crystal	symmetry	case	method	remark	result
methylated amorphous SiO$_2$ with 2.8 Si-CH$_3$/nm² and 1.4 OH/nm² (model of SiOCH)	-	reaction O-H* + BuCHCH2 → O-(BuCHCH2·H)* (BuCHCH2 = 1-hexene), 1.45 nm² cell, gas at 10 Pa	transition-state theory on HSE06-D3(BJ)//r2SCAN+rVV10	r2SCAN+rVV10 missed its lab check on sticking probabilities; one patch of a glass that a learned potential made; the slab may have a lower form	log10 of the net turnover frequency in s⁻¹ at 150 °C, neglecting competing reactions -15.8; log10 of the net turnover frequency in s⁻¹ at 250 °C, neglecting competing reactions -13.1; log10 of the net turnover frequency in s⁻¹ at 350 °C, neglecting competing reactions -11.2; log10 of the net turnover frequency in s⁻¹ at 450 °C, neglecting competing reactions -9.8
amorphous In-Zn-O with In:Zn = 1:5	-	Zn atom (neighbours O at 1.91, 2.00 and 2.03 Å; nearest metal Zn at 2.79 Å; 2.1 Å from the defect) at an O vacancy (charge +1; the missing O was bonded to 4 Zn; nearest metals Zn at 1.8 Å, Zn at 2.1 Å, Zn at 2.3 Å, Zn at 2.6 Å and Zn at 3.6 Å)	LAK on r2SCAN geometries	not checked against measurements; a learned potential made the glass; it may ionize in a larger cell; the isotropic part lacks core polarization; this form is never the stable one in HSE06	isotropic ⁶⁷Zn hyperfine coupling constant 14.2 MHz; principal value of A(⁶⁷Zn) with the smallest magnitude 7.3 MHz; intermediate-magnitude principal value of the ⁶⁷Zn hyperfine tensor 13.2 MHz; ⁶⁷Zn HFC tensor principal value of greatest magnitude 22.1 MHz
amorphous Ta2O5	-	one N2 molecule, at one cell's bottleneck, centred 2.17 Å from the nearest atom of the undisturbed glass, closest contact N to O 2.43 Å, at the transition state	r2SCAN+rVV10	a learned potential made the glass; what the saddle joins is unconfirmed; the top is approximate, as no saddle converged	highest harmonic vibrational wavenumber of the guest in the rigid glass 2480 cm^-1; guest harm. vib. freq. (2nd highest, glass fixed) 340 cm^-1; harmonic wavenumber ν̃ of the 3rd highest guest mode in a rigid glass matrix 310 cm^-1; 4th highest harmonic frequency of the guest (host atoms fixed) 220 cm^-1; 5th highest harmonic frequency of the guest (host atoms fixed) 200 cm^-1
amorphous Al$_2$O$_3$ with 7.2×10¹⁴ OH/cm²	-	reaction O-H* + AlMe2(OiPr) → O-AlMe2* + iPrOH (AlMe2(OiPr) = isopropoxodimethylaluminium) at a full inhibitor layer of bis(dimethylamino)dimethylsilane (bound by SiMe2(NMe2)2 + H* → SiC4H12N* + C2H7N; 1.8 per nm²), less one molecule per cell,, 1.11 nm² cell, gas at 10 Pa	transition-state theory on optB88-vdW//r2SCAN+rVV10	not checked against measurements; one patch of a glass that a learned potential made; the slab has a lower form; with estimated vibrations	log10 of the net turnover frequency in s⁻¹ at 150 °C, neglecting competing reactions 2.3; log10 of the net turnover frequency in s⁻¹ at 250 °C, neglecting competing reactions 4.3; log10 of the net turnover frequency in s⁻¹ at 350 °C, neglecting competing reactions 4.3
B2 RuAl	Pm-3m	Ni on Al's site	RPBE	not checked against measurements	defect relaxation volume -2.2 Å^3; dE_f/dε for biaxial strain in the (001) plane, tension positive 28 meV/%; strain derivative of the defect formation energy under uniaxial tension along [100] 10 meV/%
unsupported 8-cation-layer (011) slab cleaved from ferroelectric o-Hf$_{0.5}$Zr$_{0.5}$O$_2$ (Pca21)	-	polar axis c, Hf and Zr in alternate planes, with 1 HCl taken up on each face per 37 Å² cell	r2SCAN+rVV10	not checked against measurements; it may have no barrier to the lower form; only metastable	average bond distance in metal layer 7 counting from the positively polarised surface 2.125 angstrom; average bond distance in metal layer 8 counting from the positively polarised surface 2.141 angstrom
anatase TiO$_2$:La,V (1 La and 1 V at Ti sites, 8-formula-unit cell)	-	lowest arrangement found, stress-free, space group Cm, the ideal anatase cell's axes a ≤ b	DFT-LDA	not checked against measurements; functionals give different space groups; includes local shifts around the defects	polar displacement parallel to a averaged over titanium sites 0.053 angstrom; average polar displacement of Ti along b 0.000 angstrom; average polar displacement of Ti along c 0.030 angstrom
PdAl	P213	randomly placed Pd vacancies, 6.2 per 100 lattice sites, or 12% of the Pd sites, atoms at rest, averaged over directions	PBEsol + Kubo-Greenwood	not checked against measurements	ρ$_{res}$ 48.3 μΩ-cm; residual resistivity per unit defect concentration 7.7 μΩ cm per % of sites
gas-phase dissociation HfF2(NMe2)2⁺ → HfF(NMe2)2 + F⁺	-	-	ωB97M-V//ωB97X-D3(BJ)	not checked against measurements	energy change on dissociation at 0 K 16.68 eV
amorphous In-Ga-O with In:Ga = 1:2	-	In atom (with a share of the trapped electrons; neighbours O at 2.13, 2.23, 2.32 and 2.64 Å; nearest metal In at 2.88 Å; 2.04 Å from the defect) at an O vacancy holding one H (charge -1; as H on metal; the missing O was bonded to 4 In; nearest metals In at 2.0 Å, In at 2.1 Å, In at 2.2 Å, In at 2.8 Å and Ga at 3.3 Å)	r2SCAN ΔSCF	not checked against measurements; a learned potential made the glass; metals trap two of the electrons, and in HSE06 such forms are almost never as stable as charge +1; without the cell's charged background, about 0.2 eV higher per unit of positive charge	In 3d core-level shift (CLS) from the mean In binding energy in the pristine film -0.04 eV
gaseous ZrCl2I	-	name: dichloroiodozirconium	ωB97X-D3(BJ)	-	zero-point energy 0.079 eV
conversion of surface-bound cyclo[CH(SiCl$_3$)CHCHCHCH] to surface-bound cyclo[CH(SiCl$_2$)CHCHCHCH] and one chlorine adatom on the scandium/silicon-terminated (010) face of ScSi (cell edges c < a < b)	-	-	optB88-vdW//rev-vdW-DF2	the same calculation in rev-vdW-DF2 missed its lab check	E$_{TS}$ − E$_{IS}$, with the adsorbed reactant as initial state 0.21 eV; TS energy vs. gas-phase reactant -1.79 eV
step AlI$_3$(ad) + [Co(tmeda)Cl$_2$](ad) → AlClI$_3$(ad) + [Co(tmeda)Cl](ad) at the Al/Co-terminated (110) face of CoAl	-	tmeda: tetramethylethylenediamine	harmonic transition-state theory on optB88-vdW//rev-vdW-DF2	the same calculation in rev-vdW-DF2 missed its lab check on barriers; an adsorbate has partly split; only an estimate, as no saddle converged; further bonds break past the saddle	base-10 logarithm of the per-site forward rate constant in s⁻¹ at 200 °C and unit coverages 11.3; base-10 logarithm of the per-site forward rate constant in s⁻¹ at 300 °C and unit coverages 11.6; base-10 logarithm of the per-site forward rate constant in s⁻¹ at 400 °C and unit coverages 11.8
amorphous WO3 with 4.1 OH per nm² (a model of tungsten's native oxide)	-	reaction Mo(NtBu)2(NMe2)2 → Mo(NtBu)2(NMe2)* + NMe2* (Mo(NtBu)2(NMe2)2 = bis(tert-butylimido)bis(dimethylamido)molybdenum), 1.46 nm² cell, gas at 10 Pa	transition-state theory on r2SCAN+rVV10	this method missed its lab check on sticking probabilities; a lower path may exist; one patch of a glass that a learned potential made; with estimated vibrations	log10 A (s⁻¹), reaction from the adsorbed state, 250 °C 13.1; log10(k/s⁻¹) from the adsorbed state at 250 °C 8.3
a-Si$_3$N$_4$ with 4.3 NH$_2$/nm² and 4.3 NH/nm²	-	reaction NH2* + BuSH → SBu* + NH3 (BuSH = butanethiol), 1.16 nm² cell, gas at 10 Pa	transition-state theory on rev-vdW-DF2//r2SCAN+rVV10	not checked against measurements; its edge-sharing tetrahedra may be unusually reactive; one patch of a glass that a learned potential made; the slab has a lower form	activation energy from the local Arrhenius slope for gaseous product desorption at 250 °C 0.40 eV; log10 of the rate coefficient for desorption of the gaseous product in s⁻¹ at 250 °C 11.0
amorphous multicomponent oxide with In, Ga and Zn cations in a mole ratio of 3:1:1	-	In atom (neighbours O at 2.01, 2.04, 2.06 and 2.16 Å; nearest metal Ga at 3.13 Å; 2.31 Å from the defect) at an O vacancy (charge +1; the missing O was bonded to 2 In and 1 Ga; nearest metals In at 1.7 Å, Ga at 2.0 Å, In at 2.3 Å, In at 3.0 Å and In at 3.4 Å)	HSE06 on r2SCAN geometries	a learned potential made the glass; it may ionize in a larger cell; this form is never the stable one in HSE06	s contribution to the local spin moment in the PAW sphere 0.009 electrons; p component of the local spin magnetization in the PAW sphere 0.006 electrons; d-projected spin population within the atomic PAW sphere 0.005 electrons
PtSi (platinum monosilicide)	No. 62	suspended (001)-oriented film, 0.6 nm in thickness,, 8 atomic layers, both faces Si-terminated and cut 0.66 Å above the next Pt layer, 300 K, current along [100]	r²SCAN	not checked against measurements	ballistic conductance per unit width 3.59 G₀/nm; ballistic Landauer conductance per cross-sectional area G/A 0.467 ×10¹⁵ S/m²; bulk-normalized ballistic conductance per area 1.02; σ/σ$_{bulk}$ (same constant τ) 0.522
Zr_Hf at the 180° domain wall on (100) in polar orthorhombic HfO$_2$ (space group Pca2_1)	-	with the tetragonal pattern kept and the polar layers in register, charge 0, defect at (0, 0, 0) of the non-polar parent's cell, one defect per 51 Å² of wall, wall moving with oxygen staying in its cation tetrahedron	r2SCAN on r2SCAN+rVV10 geometries	not checked against measurements; depends on the cell's width	E$_b$ of the pristine domain wall (same wall area) 0.321 eV
TiCl$_4$/WC(0001) (W-terminated, clean)	-	coverage 1.14 per nm², reacted: split into TiCl2 (on W) and 2 × Cl (on W), 2 Ti-Cl bonds opened	r2SCAN+rVV10	this method missed its lab check; other products may be lower	energy of reactive adsorption from the gas phase, negative for exothermic adsorption -4.06 eV
Sb substituting for Si at the coincidence interface of C54 TiSi2(001) with Si-terminated 3C-SiC(111)	-	substituting on the most open Si site, one solute atom per 0.59 nm², matched at 3:7 surface cells, rotated by 10.7°, SiC strained by 1.6% and 1%, with a the shortest axis and c the longest	r²SCAN	not checked against measurements; an idealized interface, with no sites tried inside the SiC	segregation energy E$_{seg}$ (zero: solute substituting in bulk TiSi$_2$, negative: bound) -0.07 eV
amorphous In-Zn-O with In:Zn = 1:1	-	In atom (bonded to 6 O; 3.76 Å from the defect) at an O vacancy holding one H (charge -1; as H on metal; the missing O was bonded to 3 In and 1 Zn; nearest metals In at 1.7 Å, In at 2.3 Å, In at 2.5 Å, In at 2.5 Å and Zn at 3.5 Å)	r²SCAN	such values missed their lab check, which had only other elements; a learned potential made the glass; it may ionize in a larger cell; metals trap two of the electrons, and in HSE06 such forms are almost never as stable as charge +1	¹¹⁵In nuclear quadrupole coupling constant (C_Q) 235 MHz; η (EFG) 0.50
organosilicate glass (SiCOH) with one methyl group to three Si (modelled as Si30C10O55H30)	-	one HCl molecule, at one cell's bottleneck, in a ring of 13 Si and 13 O atoms, centred 1.07 Å from the nearest atom of the undisturbed glass, closest contact H to O 1.76 Å	r2SCAN on r2SCAN+rVV10 geometries	not checked against measurements; the glass is a bond-switching model; one of the path's saddles is unconfirmed, so the barrier may be too low; the top is approximate, as no saddle converged	energy barrier for permeation from the gas phase to the highest saddle point on the most favourable path through the glass 0.47 eV; percolation barrier for diffusion through the glass, measured from the deepest site 0.72 eV
gas-phase reaction e + InFCl → InCl + F⁺ + 2e	-	-	r2SCAN-D4//ωB97X-D3(BJ)	not checked against measurements	thermodynamic threshold (T = 0 K) 20.41 eV
individual Mo adatom on a one-atom-thick Ru overlayer lattice-matched to its Mo(110) substrate	-	-	RPBE	the same calculation in r2SCAN+rVV10 missed its lab check on metal adatoms; the added element's arrangement is assumed	energy of adsorption from the free atom (negative for stable adsorption) -4.785 eV
clean ($\bar{1}$11) surface of monoclinic HfO$_2$	-	ordered monolayer of the sulfonic acid C12H26O3S (R-SO3H → RSO3* + H*, R = dodecyl, H* on a surface anion), 4.58 molecules per nm², 2 per cell	optB88-vdW on rev-vdW-DF2 geometries	this kind of calculation missed its lab check; such changes were mostly too negative	ΔWF upon coating (vacuum-level offset, band bending not included) -0.71 eV
polar orthorhombic (Pca21) HfO2 with Mg on 3.12% of the cation sites and compensating vacancies on 1.56% of the O sites	-	(111) film at -3% biaxial strain, one quasi-random Hf31MgO63 cell, single domain, axis 1 the long one and 3 along the polarization as counted from fluorite	r2SCAN+rVV10	not checked against measurements	elastic tensor component C$_{44}$ 95 GPa; elastic tensor component C$_{55}$ 101 GPa; elastic tensor component C$_{66}$ 139 GPa
interstitial C near the interface of SiO$_2$ with the polar 4H-SiC faces, (0001) and (000-1)	-	0.9 Å into the amorphous SiO2 from interface 2, the C face, (000-1), of 4H-SiC against SiO2, bonded to 2 O + 1 Si at charge +1, bonded to 2 O + 2 Si at charge -2	HISS	one site in one model; one charge is only metastable; includes a wider rearrangement of the stack; the defect moves or rebonds away from this site; not converged with the cell's size; its depth differs with its charge; the same calculation in HSE06 missed its lab check	-1/-2 CTL referenced to the 4H-SiC VBM 4.45 eV
aqueous [Ce(O2)(H2O)6]²⁺	-	distorted dodecahedral, singlet, ligand bound by 2 O; ligand, in any protonation state: peroxide	ωB97M-V/SMD//B3LYP-D4 with no outer waters	a structure keeps a stray imaginary mode	HOMO energy level (E$_{HOMO}$) -9.420 eV; LUMO energy (may be a diffuse state) -1.299 eV; continuum-model energy of solvation -1060.3 kJ/mol; dipole moment relative to the centre of mass 20.70 D
SiBCN (amorphous, 8 at% H, model formula Si$_{28}$B$_{24}$N$_{54}$C$_8$H$_{10}$)	-	reaction Si-N + HF → Si-F + H-N of one molecule with one Si-N bond, mean over 2 typical bonds	rev-vdW-DF2 on r2SCAN+rVV10 geometries	barely checked against measurements; the glass is a bond-switching model; this glass's gap and easiest reactions may be those of defects; probably about 0.2 eV too low, to judge by coupled cluster on molecules; many such bonds gave no path; the molecule may have easier ways to react; at some sites the attacked bond doesn't fully break	E$_{TS}$ (vs. free gas + empty glass) 0.87 eV; activation energy relative to the molecule's lowest-energy state next to the bond 0.98 eV
the gas-phase dissociative electron attachment e⁻ + SiF4(py) → SiF4⁻ + pyridine	-	py: pyridine	ωB97M-V//ωB97X-D3(BJ)	not checked against measurements	thermodynamic threshold (T = 0 K) 0.76 eV
gas-phase reaction e + BCl$_2$(O$_2$CH) → BCl(O$_2$CH) + Cl⁺ + 2e	-	-	ωB97M-V//ωB97X-D3(BJ)	not checked against measurements	thermodynamic threshold (T = 0 K) 17.39 eV
gaseous BH(NH2)	-	name: amidohydridoboron	binary-encounter-Bethe (BEB) theory on Hartree-Fock orbitals with an ωB97M-V threshold	not checked against measurements	total electron ionization cross section at 8 eV 0.0101 Å²; total electron ionization cross section at 10 eV 0.296 Å²; total electron ionization cross section at 12 eV 0.557 Å²; total electron ionization cross section at 15 eV 1.09 Å²; total electron ionization cross section at 20 eV 2.08 Å²; total electron ionization cross section at 30 eV 3.61 Å²